HSE06//r²SCAN+rVV10 predicts that diamond(111), with one H on each top C atom, after adsorbing 1.1 HCl per nm² (0.88 nm² slab cell) (remark: a rebuilt layer, which a real surface needn't reach; r2SCAN+rVV10 missed its lab check on level shifts) has a highest occupied energy level in the top half of the slab with respect to vacuum of -4.67 eV and a lowest unoccupied eigenvalue of the upper half of the slab, aligned to the vacuum level of -0.76 eV.

HSE06//r²SCAN+rVV10 gives initially bare GaN(10-10), after adsorbing 4.1 H per nm² (0.99 nm² cell) a highest occupied energy level in the top half of the slab with respect to vacuum of -6.37 eV and a lowest unoccupied eigenvalue of the upper half of the slab, aligned to the vacuum level of -2.58 eV.

r²SCAN+rVV10 predicts that Si0.5Ge0.5(100) p(2×2) buckled-dimer surface with 4.9 Cl atoms nm⁻² adsorbed on the initially clean surface (1.23 nm² slab cell) (remark: one random arrangement of the alloy; this method missed its lab check on level shifts) has a highest occupied energy level in the top half of the slab with respect to vacuum of -6.06 eV and a lowest unoccupied eigenvalue of the upper half of the slab, aligned to the vacuum level of -5.44 eV.

HSE06//r²SCAN+rVV10 gives H-passivated 4H-SiC(000-1), one H per surface C, after H→F exchange of 1.0 atoms per nm² (0.98 nm² slab cell) (remark: on the hexagonally stacked one of this polytype's two terraces; r2SCAN+rVV10 missed its lab check on level shifts) a highest occupied energy level in the top half of the slab with respect to vacuum of -4.88 eV and a lowest unoccupied eigenvalue of the upper half of the slab, aligned to the vacuum level of -1.44 eV.

r²SCAN+rVV10 gives HF/β-Si3N4(0001) (reconstructed, initially bare, HF coverage 4.7 nm⁻²) (1.50 nm² slab cell) (remark: a rebuilt layer, which a real surface needn't reach) a highest occupied energy level in the top half of the slab with respect to vacuum of -6.20 eV and a lowest unoccupied eigenvalue of the upper half of the slab, aligned to the vacuum level of -2.90 eV.

r²SCAN+rVV10 predicts that initially bare α-quartz SiO2(0001), closed by siloxane bridges, after replacing 4.9 O per nm² by S (1.44 nm² slab cell) has a highest occupied energy level in the top half of the slab with respect to vacuum of -6.77 eV and a lowest unoccupied eigenvalue of the upper half of the slab, aligned to the vacuum level of -2.46 eV.

r²SCAN+rVV10 predicts that hydroxylated h-La2O3(0001) (rearranged, surface OH) after OH → Br substitution at 5.0 nm⁻² (1.20 nm² slab cell) (remark: a rebuilt layer, which a real surface needn't reach) has a highest occupied energy level in the top half of the slab with respect to vacuum of -6.93 eV and a lowest unoccupied eigenvalue of the upper half of the slab, aligned to the vacuum level of -2.91 eV.

HSE06//r²SCAN+rVV10 predicts that hydroxylated α-Al2O3(1-102), with 4.1 terminal OH and 4.1 bridging OH per nm², after replacing 8.2 OH per nm² by Br (1.22 nm² slab cell) (remark: a rebuilt layer, which a real surface needn't reach; the starting surface has a lower form) has a highest occupied energy level in the top half of the slab with respect to vacuum of -7.89 eV and a lowest unoccupied eigenvalue of the upper half of the slab, aligned to the vacuum level of -2.57 eV.

r²SCAN+rVV10 gives H-adsorbed GaAs(110) (θ = 4.4 H/nm², initially adsorbate-free surface) (1.35 nm² slab cell) (remark: this method missed its lab check on level shifts) a highest occupied energy level in the top half of the slab with respect to vacuum of -5.04 eV and a lowest unoccupied eigenvalue of the upper half of the slab, aligned to the vacuum level of -3.62 eV.

HSE06//r²SCAN+rVV10 gives HBr-adsorbed rutile SnO2(110) (surface density 2.3 HBr nm⁻², no preadsorbed species) (1.29 nm² slab cell) (remark: sensitive to the slab's thickness) a highest occupied energy level in the top half of the slab with respect to vacuum of -8.39 eV and a lowest unoccupied eigenvalue of the upper half of the slab, aligned to the vacuum level of -5.39 eV.

r²SCAN+rVV10 gives a rearranged, initially bare monoclinic ZrO2(001) surface at an adsorbed HF coverage of 8.4 nm⁻² (1.07 nm² slab cell) (remark: a rebuilt layer, which a real surface needn't reach) a highest occupied energy level in the top half of the slab with respect to vacuum of -7.90 eV and a lowest unoccupied eigenvalue of the upper half of the slab, aligned to the vacuum level of -3.31 eV.

HSE06//r²SCAN+rVV10 gives initially bare tetragonal SrTiO3(001), TiO2-ended, after replacing 9.9 O per nm² by 2 F each (1.21 nm² cell) (remark: a rebuilt layer, which a real surface needn't reach; the slab may be too thin) a highest occupied energy level in the top half of the slab with respect to vacuum of -8.29 eV and a lowest unoccupied eigenvalue of the upper half of the slab, aligned to the vacuum level of -4.26 eV.

HSE06//r²SCAN+rVV10 predicts that initially bare monoclinic HfO2(-111), after adsorbing 5.3 HBr per nm² (1.31 nm² cell) (remark: a rebuilt layer, which a real surface needn't reach) has a highest occupied energy level in the top half of the slab with respect to vacuum of -7.67 eV and a lowest unoccupied eigenvalue of the upper half of the slab, aligned to the vacuum level of -3.02 eV.

HSE06//r²SCAN+rVV10 predicts that AlN(0001) with 75% of the surface Al atoms terminated by NH2 and 25% by NH3, after adsorption of 8.0 HCl/nm² (1.00 nm² slab cell) (remark: the polar slab has an unscreened field) has a highest occupied energy level in the top half of the slab with respect to vacuum of -6.90 eV.

r²SCAN+rVV10 gives HCl-covered Ge(100), 6.3 molecules/nm² adsorbed on the clean p(2×2) buckled-dimer reconstruction (1.28 nm² slab cell) (remark: a rebuilt layer, which a real surface needn't reach; this method missed its lab check on level shifts) a highest occupied energy level in the top half of the slab with respect to vacuum of -6.11 eV and a lowest unoccupied eigenvalue of the upper half of the slab, aligned to the vacuum level of -4.58 eV.